Simulation summary

Formula & Symmetry & System & Method & V/N [Å^3/atom] \\
\hline
In2PAs & P-4m2 & at 1 GPa & GFN1-xTB (tight binding) & 26.8 \\